Relaxed structures from a DFT study of interstitial S at the 1/2⟨111⟩ edge dislocation in Nb (Im-3m)

They can include metastable forms and reference structures, such as a clean host or a free molecule. Learned potentials proposed many of the starting structures, and made any amorphous part.

The defect in the dipole's cell (Nb414S), relaxed in PBEsol with the first 234 atoms held:
415
Lattice="32.6508 0 0 0.5205 27.8185 -2.6723 0 0 8.0168" pbc="T T T"
Nb 6.192 17.789 -1.361
Nb 11.879 22.409 -1.353
Nb 14.924 26.809 -1.356
Nb 11.954 26.943 -1.353
Nb 9.033 27.004 -1.351
Nb 14.547 17.658 -1.321
Nb 8.995 17.804 -1.336
Nb 11.789 17.762 -1.32
Nb 6.155 22.422 -1.344
Nb 9.017 22.437 -1.348
Nb 3.171 26.859 -1.346
Nb 6.121 26.969 -1.348
Nb 3.302 5.685 -0.053
Nb 6.39 5.885 -0.086
Nb 15.481 1.141 0.003
Nb 3.584 1.307 -0.032
Nb 12.477 1.31 0.004
Nb 6.557 1.438 -0.029
Nb 9.505 1.443 -0.002
Nb 21.5 5.403 -0.008
Nb 24.36 5.384 -0.013
Nb 27.224 5.407 -0.016
Nb 18.624 5.462 0.002
Nb 30.104 5.469 -0.021
Nb 0.351 5.561 -0.037
Nb 15.724 5.557 0.021
Nb 12.765 5.692 0.037
Nb 21.573 10.046 -0.038
Nb 24.371 10.016 -0.019
Nb 27.172 10.042 0.006
Nb 18.805 10.137 -0.041
Nb 29.946 10.129 0.016
Nb 16.091 10.279 -0.03
Nb 32.67 10.267 0.012
Nb 2.693 10.448 0
Nb 13.425 10.468 -0.014
Nb 5.356 10.669 -0.003
Nb 10.761 10.688 -0.009
Nb 8.059 10.792 -0.005
Nb 2.559 15.285 -0.034
Nb 13.566 15.306 0.016
Nb 5.293 15.411 -0.029
Nb 10.831 15.423 0.014
Nb 8.061 15.461 -0.008
Nb 5.227 20.105 -0.019
Nb 8.063 20.132 -0.009
Nb 10.899 20.116 -0.001
Nb 13.72 20.061 -0.001
Nb 13.863 24.626 -0.031
Nb 5.172 24.683 -0.001
Nb 8.065 24.728 -0.011
Nb 10.952 24.707 -0.021
Nb 9.659 5.895 0.06
Nb 4.67 8.166 1.25
Nb 7.227 8.385 1.241
Nb 17.57 3.249 1.349
Nb 32.135 3.3 1.299
Nb 2.482 3.455 1.286
Nb 5.515 3.633 1.29
Nb 8.533 3.694 1.328
Nb 20.587 7.726 1.312
Nb 23.418 7.691 1.316
Nb 26.255 7.699 1.328
Nb 29.085 7.746 1.334
Nb 17.778 7.8 1.318
Nb 31.895 7.833 1.331
Nb 15.009 7.916 1.344
Nb 2.006 7.959 1.305
Nb 17.977 12.588 1.302
Nb 1.711 12.812 1.332
Nb 15.299 12.77 1.318
Nb 4.395 12.996 1.317
Nb 12.624 12.958 1.338
Nb 7.131 13.103 1.322
Nb 9.905 13.091 1.343
Nb 4.333 17.747 1.3
Nb 7.125 17.8 1.319
Nb 9.928 17.796 1.343
Nb 4.239 22.39 1.33
Nb 7.11 22.431 1.327
Nb 9.97 22.432 1.323
Nb 12.837 22.391 1.317
Nb 4.16 26.903 1.324
Nb 12.938 26.906 1.319
Nb 7.095 26.991 1.324
Nb 10.002 26.994 1.32
Nb 14.587 3.4 1.363
Nb 11.556 3.588 1.361
Nb 12.324 8.103 1.392
Nb 9.76 8.363 1.449
Nb 12.713 17.734 1.354
Nb 1.583 1.199 2.643
Nb 4.579 1.356 2.639
Nb 7.54 1.46 2.65
Nb 31.067 5.497 2.647
Nb 1.327 5.598 2.631
Nb 4.307 5.744 2.611
Nb 7.445 5.911 2.619
Nb 22.504 10.029 2.639
Nb 19.723 10.1 2.63
Nb 16.988 10.227 2.637
Nb 3.465 15.334 2.638
Nb 6.213 15.436 2.649
Nb 11.918 24.685 2.648
Nb 13.477 1.254 2.675
Nb 10.491 1.409 2.674
Nb 19.585 5.438 2.669
Nb 22.454 5.392 2.662
Nb 25.314 5.388 2.658
Nb 28.182 5.424 2.655
Nb 16.697 5.521 2.687
Nb 13.761 5.641 2.702
Nb 10.708 5.841 2.738
Nb 25.306 10.019 2.662
Nb 28.101 10.064 2.683
Nb 30.86 10.171 2.688
Nb 0.913 10.322 2.68
Nb 14.311 10.4 2.653
Nb 3.578 10.52 2.668
Nb 11.655 10.622 2.663
Nb 6.257 10.727 2.669
Nb 8.96 10.781 2.669
Nb 14.467 15.253 2.684
Nb 11.748 15.392 2.689
Nb 8.987 15.458 2.673
Nb 6.172 20.118 2.656
Nb 9.008 20.131 2.667
Nb 11.842 20.102 2.672
Nb 6.139 24.705 2.668
Nb 9.026 24.729 2.659
Nb 5.519 8.267 3.889
Nb 18.552 3.208 4.018
Nb 0.478 3.348 3.967
Nb 15.587 3.345 4.031
Nb 3.492 3.516 3.958
Nb 12.568 3.525 4.036
Nb 6.523 3.672 3.973
Nb 9.539 3.677 4.014
Nb 21.529 7.71 3.985
Nb 24.364 7.689 3.992
Nb 27.2 7.711 4.003
Nb 18.711 7.77 3.987
Nb 30.025 7.771 4.008
Nb 0.172 7.871 3.996
Nb 15.926 7.873 4.006
Nb 2.905 8.016 3.965
Nb 13.208 8.029 4.043
Nb 8.07 8.384 3.988
Nb 16.19 12.708 3.986
Nb 2.602 12.876 4
Nb 13.518 12.897 4.004
Nb 5.299 13.046 3.986
Nb 8.057 13.111 4.001
Nb 10.819 13.059 4.019
Nb 13.632 17.699 4.026
Nb 5.261 17.772 3.977
Nb 8.06 17.805 4
Nb 10.86 17.782 4.021
Nb 5.198 22.408 4.001
Nb 8.063 22.436 3.999
Nb 10.923 22.423 3.994
Nb 13.797 22.369 3.985
Nb 5.144 26.94 3.997
Nb 13.928 26.86 3.991
Nb 8.065 27.003 3.995
Nb 10.976 26.972 3.992
Nb 10.613 8.295 4.126
Nb 14.479 1.197 5.348
Nb 2.585 1.254 5.315
Nb 5.571 1.402 5.312
Nb 11.483 1.362 5.349
Nb 8.523 1.462 5.334
Nb 20.543 5.418 5.339
Nb 23.407 5.386 5.333
Nb 26.268 5.395 5.329
Nb 29.142 5.445 5.326
Nb 32.032 5.528 5.313
Nb 2.31 5.639 5.299
Nb 5.342 5.82 5.266
Nb 23.437 10.02 5.318
Nb 26.24 10.027 5.343
Nb 20.645 10.069 5.304
Nb 17.893 10.18 5.306
Nb 15.199 10.337 5.321
Nb 1.804 10.383 5.349
Nb 12.541 10.544 5.335
Nb 4.464 10.599 5.34
Nb 9.86 10.743 5.339
Nb 7.158 10.771 5.339
Nb 4.376 15.377 5.312
Nb 7.136 15.454 5.328
Nb 4.285 20.088 5.324
Nb 7.117 20.128 5.332
Nb 9.954 20.126 5.343
Nb 12.782 20.083 5.344
Nb 4.203 24.656 5.346
Nb 7.102 24.72 5.337
Nb 9.988 24.722 5.328
Nb 12.888 24.658 5.317
Nb 17.661 5.49 5.352
Nb 14.746 5.596 5.37
Nb 11.752 5.76 5.393
Nb 8.58 5.912 5.356
Nb 29.026 10.093 5.359
Nb 31.768 10.217 5.36
Nb 15.363 15.196 5.351
Nb 9.91 15.445 5.353
Nb 12.66 15.353 5.362
Nb 31.147 3.257 6.648
Nb 1.477 3.4 6.634
Nb 4.504 3.579 6.631
Nb 3.794 8.084 6.621
Nb 6.368 8.347 6.551
Nb 16.581 3.294 6.699
Nb 13.58 3.459 6.709
Nb 10.547 3.64 6.699
Nb 7.53 3.692 6.659
Nb 19.647 7.746 6.658
Nb 22.473 7.699 6.658
Nb 25.31 7.691 6.669
Nb 28.143 7.726 6.677
Nb 16.848 7.834 6.669
Nb 30.961 7.8 6.679
Nb 1.093 7.912 6.66
Nb 14.101 7.968 6.701
Nb 8.903 8.386 6.742
Nb 17.082 12.647 6.652
Nb 0.82 12.751 6.68
Nb 14.409 12.833 6.669
Nb 3.497 12.938 6.667
Nb 11.725 13.014 6.689
Nb 6.211 13.083 6.66
Nb 8.982 13.107 6.681
Nb 11.458 8.194 6.768
Nb 25.295 16.996 -1.359
Nb 28.014 17.176 -1.367
Nb 30.67 17.387 -1.378
Nb 0.689 17.571 -1.387
Nb 3.418 17.711 -1.378
Nb 23.104 21.949 -1.354
Nb 20.399 22.097 -1.36
Nb 17.618 22.241 -1.354
Nb 0.422 22.288 -1.354
Nb 14.75 22.34 -1.357
Nb 23.893 26.334 -1.374
Nb 20.908 26.508 -1.361
Nb 17.908 26.67 -1.362
Nb 22.579 17.109 -1.346
Nb 19.899 17.296 -1.337
Nb 17.243 17.491 -1.323
S 25.32 21.201 -1.331
Nb 27.52 22.004 -1.337
Nb 30.271 22.164 -1.345
Nb 3.286 22.369 -1.348
Nb 26.832 26.376 -1.325
Nb 29.834 26.566 -1.334
Nb 32.84 26.73 -1.339
Nb 21.791 19.544 -0.068
Nb 24.361 0.803 -0.011
Nb 21.449 0.865 -0.009
Nb 27.265 0.86 -0.013
Nb 18.482 0.995 -0.008
Nb 30.227 0.999 -0.013
Nb 0.582 1.152 -0.026
Nb 24.375 14.693 -0.021
Nb 27.141 14.743 -0.005
Nb 21.62 14.771 -0.027
Nb 18.927 14.939 -0.011
Nb 29.845 14.913 -0.019
Nb 16.255 15.131 0.003
Nb 32.52 15.1 -0.029
Nb 24.342 19.317 -0.007
Nb 26.957 19.553 0.028
Nb 19.194 19.792 -0.003
Nb 29.591 19.765 -0.008
Nb 16.486 19.949 0.004
Nb 32.298 19.919 -0.033
Nb 2.418 20.034 -0.035
Nb 25.896 24.126 -0.016
Nb 22.787 24.192 0.005
Nb 28.977 24.328 0.031
Nb 19.761 24.368 -0.017
Nb 16.793 24.519 -0.027
Nb 31.966 24.489 0.01
Nb 2.261 24.6 -0.002
Nb 20.508 3.149 1.338
Nb 23.401 3.091 1.327
Nb 26.278 3.105 1.316
Nb 29.182 3.185 1.309
Nb 20.691 12.44 1.296
Nb 23.447 12.362 1.308
Nb 26.223 12.37 1.334
Nb 28.975 12.467 1.346
Nb 31.684 12.625 1.341
Nb 23.474 17.024 1.348
Nb 26.205 17.067 1.296
Nb 20.787 17.225 1.343
Nb 28.882 17.272 1.294
Nb 31.547 17.463 1.289
Nb 1.592 17.627 1.286
Nb 24.997 21.884 1.295
Nb 21.558 22.022 1.327
Nb 18.574 22.2 1.334
Nb 31.151 22.216 1.339
Nb 1.377 22.317 1.324
Nb 15.698 22.309 1.32
Nb 24.875 26.336 1.325
Nb 21.909 26.445 1.314
Nb 27.818 26.438 1.343
Nb 18.908 26.609 1.311
Nb 30.83 26.621 1.339
Nb 1.187 26.775 1.33
Nb 15.908 26.769 1.313
Nb 18.133 17.432 1.351
Nb 15.449 17.605 1.353
Nb 28.2 22.067 1.368
Nb 22.536 14.744 2.645
Nb 30.743 14.977 2.65
Nb 0.767 15.165 2.64
Nb 22.695 19.496 2.6
Nb 30.477 19.828 2.637
Nb 0.572 19.963 2.63
Nb 3.356 20.063 2.642
Nb 20.782 24.288 2.632
Nb 17.767 24.469 2.638
Nb 14.825 24.596 2.642
Nb 22.425 0.829 2.661
Nb 25.319 0.812 2.655
Nb 19.479 0.942 2.66
Nb 28.243 0.905 2.658
Nb 16.482 1.095 2.67
Nb 31.228 1.052 2.653
Nb 25.298 14.699 2.658
Nb 28.045 14.805 2.662
Nb 19.822 14.885 2.655
Nb 17.147 15.07 2.672
Nb 25.244 19.404 2.685
Nb 27.809 19.636 2.674
Nb 20.106 19.747 2.654
Nb 17.401 19.905 2.676
Nb 14.641 20.025 2.676
Nb 23.867 24.104 2.675
Nb 26.894 24.137 2.662
Nb 29.967 24.367 2.686
Nb 32.962 24.526 2.671
Nb 3.241 24.633 2.672
Nb 27.112 17.084 3.944
Nb 22.561 21.978 3.913
Nb 21.477 3.122 4.008
Nb 24.36 3.09 3.995
Nb 27.241 3.127 3.985
Nb 30.161 3.222 3.978
Nb 21.605 12.409 3.97
Nb 24.369 12.354 3.989
Nb 27.143 12.394 4.012
Nb 18.877 12.534 3.971
Nb 29.883 12.515 4.017
Nb 32.581 12.684 4.01
Nb 24.37 17.042 4.003
Nb 21.68 17.172 4.015
Nb 29.78 17.329 3.959
Nb 19.027 17.377 4.017
Nb 32.443 17.518 3.955
Nb 16.35 17.553 4.025
Nb 2.503 17.672 3.963
Nb 26.029 21.903 4.049
Nb 29.186 22.114 3.98
Nb 19.553 22.162 3.955
Nb 2.334 22.344 3.991
Nb 16.66 22.278 3.982
Nb 32.12 22.252 3.976
Nb 22.92 26.391 3.978
Nb 25.853 26.352 4.006
Nb 28.829 26.5 4.011
Nb 19.92 26.556 3.98
Nb 16.91 26.716 3.984
Nb 31.839 26.672 4.007
Nb 2.186 26.822 4
Nb 23.394 0.81 5.333
Nb 26.291 0.831 5.33
Nb 20.466 0.905 5.334
Nb 17.484 1.043 5.342
Nb 29.232 0.954 5.331
Nb 32.229 1.102 5.32
Nb 23.45 14.71 5.317
Nb 26.22 14.711 5.336
Nb 20.724 14.832 5.322
Nb 28.954 14.846 5.331
Nb 18.042 15.009 5.338
Nb 31.634 15.033 5.316
Nb 1.662 15.224 5.311
Nb 26.21 19.311 5.349
Nb 23.609 19.504 5.288
Nb 21.006 19.688 5.296
Nb 28.762 19.672 5.325
Nb 18.321 19.859 5.335
Nb 31.402 19.867 5.301
Nb 1.495 20.001 5.305
Nb 15.574 19.991 5.347
Nb 24.844 24.093 5.335
Nb 27.959 24.245 5.331
Nb 21.773 24.261 5.282
Nb 18.773 24.428 5.298
Nb 30.977 24.431 5.341
Nb 1.283 24.569 5.339
Nb 15.811 24.554 5.314
Nb 22.522 12.378 6.647
Nb 19.781 12.484 6.641
Nb 22.441 3.104 6.677
Nb 25.318 3.096 6.663
Nb 19.534 3.179 6.686
Nb 28.209 3.154 6.654
Nb 25.297 12.358 6.669
Nb 28.065 12.42 6.687
Nb 30.787 12.565 6.687

The defect in the dipole's cell (Nb414S), relaxed in PBEsol with the first 235 atoms held:
415
Lattice="32.6508 0 0 0.5205 27.8185 -2.6723 0 0 8.0168" pbc="T T T"
Nb 0.674 17.587 -1.374
Nb 3.41 17.716 -1.375
Nb 6.192 17.789 -1.361
Nb 11.954 26.943 -1.353
Nb 9.033 27.004 -1.351
Nb 8.995 17.804 -1.336
Nb 3.279 22.367 -1.34
Nb 6.155 22.422 -1.344
Nb 9.017 22.437 -1.348
Nb 32.827 26.71 -1.335
Nb 3.171 26.859 -1.346
Nb 6.121 26.969 -1.348
Nb 3.302 5.685 -0.053
Nb 6.39 5.885 -0.086
Nb 0.581 1.146 -0.026
Nb 3.584 1.307 -0.032
Nb 12.477 1.31 0.004
Nb 6.557 1.438 -0.029
Nb 9.505 1.443 -0.002
Nb 21.5 5.403 -0.008
Nb 24.36 5.384 -0.013
Nb 27.224 5.407 -0.016
Nb 18.624 5.462 0.002
Nb 30.104 5.469 -0.021
Nb 0.351 5.561 -0.037
Nb 15.724 5.557 0.021
Nb 12.765 5.692 0.037
Nb 21.573 10.046 -0.038
Nb 24.371 10.016 -0.019
Nb 27.172 10.042 0.006
Nb 18.805 10.137 -0.041
Nb 29.946 10.129 0.016
Nb 16.091 10.279 -0.03
Nb 32.67 10.267 0.012
Nb 2.693 10.448 0
Nb 13.425 10.468 -0.014
Nb 5.356 10.669 -0.003
Nb 10.761 10.688 -0.009
Nb 8.059 10.792 -0.005
Nb 32.517 15.11 -0.025
Nb 2.559 15.285 -0.034
Nb 5.293 15.411 -0.029
Nb 10.831 15.423 0.014
Nb 8.061 15.461 -0.008
Nb 2.405 20.04 -0.023
Nb 5.227 20.105 -0.019
Nb 8.063 20.132 -0.009
Nb 10.899 20.116 -0.001
Nb 2.25 24.59 0.007
Nb 5.172 24.683 -0.001
Nb 8.065 24.728 -0.011
Nb 10.952 24.707 -0.021
Nb 9.659 5.895 0.06
Nb 4.67 8.166 1.25
Nb 7.227 8.385 1.241
Nb 29.187 3.184 1.31
Nb 32.135 3.3 1.299
Nb 2.482 3.455 1.286
Nb 5.515 3.633 1.29
Nb 8.533 3.694 1.328
Nb 20.587 7.726 1.312
Nb 23.418 7.691 1.316
Nb 26.255 7.699 1.328
Nb 29.085 7.746 1.334
Nb 17.778 7.8 1.318
Nb 31.895 7.833 1.331
Nb 15.009 7.916 1.344
Nb 2.006 7.959 1.305
Nb 31.684 12.628 1.341
Nb 1.711 12.812 1.332
Nb 4.395 12.996 1.317
Nb 12.624 12.958 1.338
Nb 7.131 13.103 1.322
Nb 9.905 13.091 1.343
Nb 1.579 17.634 1.296
Nb 4.333 17.747 1.3
Nb 7.125 17.8 1.319
Nb 9.928 17.796 1.343
Nb 1.353 22.313 1.34
Nb 4.239 22.39 1.33
Nb 7.11 22.431 1.327
Nb 9.97 22.432 1.323
Nb 1.178 26.762 1.334
Nb 4.16 26.903 1.324
Nb 7.095 26.991 1.324
Nb 10.002 26.994 1.32
Nb 14.587 3.4 1.363
Nb 11.556 3.588 1.361
Nb 12.324 8.103 1.392
Nb 9.76 8.363 1.449
Nb 1.583 1.199 2.643
Nb 4.579 1.356 2.639
Nb 7.54 1.46 2.65
Nb 31.067 5.497 2.647
Nb 1.327 5.598 2.631
Nb 4.307 5.744 2.611
Nb 7.445 5.911 2.619
Nb 22.504 10.029 2.639
Nb 19.723 10.1 2.63
Nb 16.988 10.227 2.637
Nb 0.761 15.171 2.644
Nb 3.465 15.334 2.638
Nb 6.213 15.436 2.649
Nb 3.344 20.066 2.65
Nb 31.23 1.042 2.654
Nb 13.477 1.254 2.675
Nb 10.491 1.409 2.674
Nb 19.585 5.438 2.669
Nb 22.454 5.392 2.662
Nb 25.314 5.388 2.658
Nb 28.182 5.424 2.655
Nb 16.697 5.521 2.687
Nb 13.761 5.641 2.702
Nb 10.708 5.841 2.738
Nb 25.306 10.019 2.662
Nb 28.101 10.064 2.683
Nb 30.86 10.171 2.688
Nb 0.913 10.322 2.68
Nb 14.311 10.4 2.653
Nb 3.578 10.52 2.668
Nb 11.655 10.622 2.663
Nb 6.257 10.727 2.669
Nb 8.96 10.781 2.669
Nb 11.748 15.392 2.689
Nb 8.987 15.458 2.673
Nb 6.172 20.118 2.656
Nb 9.008 20.131 2.667
Nb 3.228 24.626 2.676
Nb 6.139 24.705 2.668
Nb 9.026 24.729 2.659
Nb 5.519 8.267 3.889
Nb 30.165 3.218 3.98
Nb 0.478 3.348 3.967
Nb 15.587 3.345 4.031
Nb 3.492 3.516 3.958
Nb 12.568 3.525 4.036
Nb 6.523 3.672 3.973
Nb 9.539 3.677 4.014
Nb 21.529 7.71 3.985
Nb 24.364 7.689 3.992
Nb 27.2 7.711 4.003
Nb 18.711 7.77 3.987
Nb 30.025 7.771 4.008
Nb 0.172 7.871 3.996
Nb 15.926 7.873 4.006
Nb 2.905 8.016 3.965
Nb 13.208 8.029 4.043
Nb 8.07 8.384 3.988
Nb 29.883 12.518 4.019
Nb 32.579 12.689 4.011
Nb 2.602 12.876 4
Nb 13.518 12.897 4.004
Nb 5.299 13.046 3.986
Nb 8.057 13.111 4.001
Nb 10.819 13.059 4.019
Nb 2.492 17.678 3.969
Nb 5.261 17.772 3.977
Nb 8.06 17.805 4
Nb 10.86 17.782 4.021
Nb 2.317 22.342 4.008
Nb 5.198 22.408 4.001
Nb 8.063 22.436 3.999
Nb 10.923 22.423 3.994
Nb 2.176 26.812 4.002
Nb 5.144 26.94 3.997
Nb 8.065 27.003 3.995
Nb 10.976 26.972 3.992
Nb 10.613 8.295 4.126
Nb 32.231 1.093 5.322
Nb 2.585 1.254 5.315
Nb 5.571 1.402 5.312
Nb 11.483 1.362 5.349
Nb 8.523 1.462 5.334
Nb 20.543 5.418 5.339
Nb 23.407 5.386 5.333
Nb 26.268 5.395 5.329
Nb 29.142 5.445 5.326
Nb 32.032 5.528 5.313
Nb 2.31 5.639 5.299
Nb 5.342 5.82 5.266
Nb 23.437 10.02 5.318
Nb 26.24 10.027 5.343
Nb 20.645 10.069 5.304
Nb 17.893 10.18 5.306
Nb 15.199 10.337 5.321
Nb 1.804 10.383 5.349
Nb 12.541 10.544 5.335
Nb 4.464 10.599 5.34
Nb 9.86 10.743 5.339
Nb 7.158 10.771 5.339
Nb 1.658 15.23 5.313
Nb 4.376 15.377 5.312
Nb 7.136 15.454 5.328
Nb 1.47 20.009 5.324
Nb 4.285 20.088 5.324
Nb 7.117 20.128 5.332
Nb 9.954 20.126 5.343
Nb 4.203 24.656 5.346
Nb 7.102 24.72 5.337
Nb 9.988 24.722 5.328
Nb 17.661 5.49 5.352
Nb 14.746 5.596 5.37
Nb 11.752 5.76 5.393
Nb 8.58 5.912 5.356
Nb 29.026 10.093 5.359
Nb 31.768 10.217 5.36
Nb 9.91 15.445 5.353
Nb 12.66 15.353 5.362
Nb 1.266 24.55 5.356
Nb 31.147 3.257 6.648
Nb 1.477 3.4 6.634
Nb 4.504 3.579 6.631
Nb 3.794 8.084 6.621
Nb 6.368 8.347 6.551
Nb 28.215 3.155 6.657
Nb 13.58 3.459 6.709
Nb 10.547 3.64 6.699
Nb 7.53 3.692 6.659
Nb 19.647 7.746 6.658
Nb 22.473 7.699 6.658
Nb 25.31 7.691 6.669
Nb 28.143 7.726 6.677
Nb 16.848 7.834 6.669
Nb 30.961 7.8 6.679
Nb 1.093 7.912 6.66
Nb 14.101 7.968 6.701
Nb 8.903 8.386 6.742
Nb 30.786 12.571 6.689
Nb 0.82 12.751 6.68
Nb 14.409 12.833 6.669
Nb 3.497 12.938 6.667
Nb 11.725 13.014 6.689
Nb 6.211 13.083 6.66
Nb 8.982 13.107 6.681
Nb 11.458 8.194 6.768
Nb 25.266 17.072 -1.357
Nb 27.967 17.219 -1.361
Nb 30.632 17.407 -1.374
S 22.487 21.319 -1.42
Nb 20.271 22.066 -1.369
Nb 17.519 22.237 -1.352
Nb 20.946 26.425 -1.359
Nb 17.931 26.649 -1.352
Nb 14.921 26.826 -1.353
Nb 22.555 17.045 -1.344
Nb 19.85 17.249 -1.338
Nb 17.196 17.464 -1.323
Nb 14.519 17.64 -1.308
Nb 11.777 17.757 -1.317
Nb 24.748 21.913 -1.326
Nb 27.425 22.023 -1.334
Nb 30.184 22.165 -1.34
Nb 33.052 22.272 -1.337
Nb 11.874 22.415 -1.347
Nb 14.728 22.355 -1.342
Nb 23.896 26.322 -1.314
Nb 26.867 26.452 -1.324
Nb 29.849 26.588 -1.324
Nb 21.669 19.393 -0.051
Nb 21.441 0.835 0.006
Nb 24.337 0.812 0.002
Nb 27.263 0.888 0.002
Nb 18.497 0.97 0.003
Nb 30.237 1.009 -0.01
Nb 15.49 1.148 0.004
Nb 24.389 14.707 -0.017
Nb 21.626 14.755 -0.03
Nb 27.133 14.775 -0.011
Nb 18.911 14.917 -0.019
Nb 29.83 14.933 -0.021
Nb 16.237 15.111 0.003
Nb 13.555 15.296 0.016
Nb 24.274 19.459 0.032
Nb 26.86 19.617 0.037
Nb 19.096 19.753 0
Nb 29.532 19.778 -0.011
Nb 16.438 19.938 0.018
Nb 32.268 19.919 -0.024
Nb 13.689 20.058 0.018
Nb 22.933 24.091 -0.018
Nb 25.999 24.208 0.043
Nb 19.805 24.313 -0.011
Nb 28.991 24.35 0.031
Nb 16.793 24.516 -0.018
Nb 31.959 24.47 0.013
Nb 13.851 24.647 -0.017
Nb 20.505 3.135 1.344
Nb 23.385 3.09 1.33
Nb 26.27 3.118 1.32
Nb 20.698 12.435 1.293
Nb 23.458 12.361 1.309
Nb 26.228 12.381 1.331
Nb 28.976 12.476 1.344
Nb 17.977 12.579 1.3
Nb 15.295 12.761 1.317
Nb 23.476 17.057 1.314
Nb 26.182 17.105 1.3
Nb 28.843 17.296 1.301
Nb 31.519 17.472 1.294
Nb 21.68 21.949 1.258
Nb 18.591 22.186 1.336
Nb 31.14 22.203 1.342
Nb 15.678 22.322 1.344
Nb 12.821 22.4 1.331
Nb 21.931 26.383 1.322
Nb 18.94 26.573 1.318
Nb 30.845 26.627 1.346
Nb 15.922 26.765 1.319
Nb 12.932 26.914 1.32
Nb 17.578 3.246 1.353
Nb 20.749 17.158 1.366
Nb 18.089 17.408 1.355
Nb 15.419 17.591 1.363
Nb 12.696 17.728 1.359
Nb 25.205 21.919 1.437
Nb 28.242 22.09 1.377
Nb 24.863 26.365 1.351
Nb 27.845 26.487 1.352
Nb 22.544 14.73 2.647
Nb 19.815 14.867 2.649
Nb 30.728 14.988 2.649
Nb 22.643 19.466 2.609
Nb 20.064 19.72 2.648
Nb 30.446 19.827 2.647
Nb 0.549 19.961 2.645
Nb 23.903 24.099 2.641
Nb 17.8 24.451 2.638
Nb 22.403 0.811 2.672
Nb 25.305 0.835 2.67
Nb 19.484 0.912 2.674
Nb 28.249 0.928 2.67
Nb 16.495 1.086 2.674
Nb 25.307 14.714 2.659
Nb 28.037 14.82 2.658
Nb 17.129 15.054 2.667
Nb 14.453 15.241 2.685
Nb 25.191 19.413 2.731
Nb 27.759 19.665 2.675
Nb 17.368 19.9 2.68
Nb 14.611 20.025 2.69
Nb 11.826 20.102 2.68
Nb 20.87 24.191 2.654
Nb 26.987 24.219 2.695
Nb 30.003 24.387 2.689
Nb 32.952 24.516 2.684
Nb 14.819 24.609 2.652
Nb 11.907 24.694 2.651
Nb 21.467 3.115 4.013
Nb 24.344 3.092 3.999
Nb 27.239 3.138 3.99
Nb 18.559 3.203 4.024
Nb 21.611 12.401 3.969
Nb 24.381 12.357 3.989
Nb 27.148 12.398 4.01
Nb 18.876 12.525 3.966
Nb 16.187 12.699 3.983
Nb 24.373 17.015 3.979
Nb 21.659 17.128 4.016
Nb 27.076 17.149 3.977
Nb 18.988 17.347 4.015
Nb 29.74 17.35 3.97
Nb 16.317 17.538 4.026
Nb 32.419 17.528 3.966
Nb 13.612 17.691 4.035
Nb 22.692 21.916 4.008
Nb 26.208 21.943 4.009
Nb 19.567 22.133 3.952
Nb 29.222 22.127 3.986
Nb 32.104 22.237 4.002
Nb 16.642 22.286 3.982
Nb 13.775 22.381 3.997
Nb 22.911 26.346 4.001
Nb 25.871 26.402 4.016
Nb 19.954 26.5 3.988
Nb 28.854 26.533 4.019
Nb 16.932 26.71 3.989
Nb 31.847 26.677 4.014
Nb 13.926 26.873 3.992
Nb 23.368 0.806 5.347
Nb 20.463 0.87 5.35
Nb 26.282 0.862 5.344
Nb 17.499 1.029 5.348
Nb 29.242 0.967 5.336
Nb 14.486 1.203 5.349
Nb 23.465 14.706 5.323
Nb 26.228 14.729 5.336
Nb 20.715 14.799 5.315
Nb 28.939 14.867 5.326
Nb 18.025 14.985 5.333
Nb 31.62 15.047 5.32
Nb 23.533 19.398 5.316
Nb 20.902 19.615 5.285
Nb 28.67 19.708 5.329
Nb 18.249 19.835 5.326
Nb 31.361 19.87 5.319
Nb 21.87 24.164 5.335
Nb 24.991 24.165 5.31
Nb 28.014 24.298 5.338
Nb 18.79 24.404 5.294
Nb 15.81 24.574 5.313
Nb 12.88 24.671 5.323
Nb 15.352 15.179 5.351
Nb 26.088 19.46 5.412
Nb 15.538 19.985 5.351
Nb 12.764 20.084 5.357
Nb 30.977 24.436 5.353
Nb 22.532 12.377 6.647
Nb 19.781 12.47 6.638
Nb 22.426 3.1 6.679
Nb 25.305 3.101 6.668
Nb 19.534 3.168 6.693
Nb 16.587 3.296 6.701
Nb 25.307 12.362 6.668
Nb 28.065 12.434 6.686
Nb 17.079 12.636 6.65
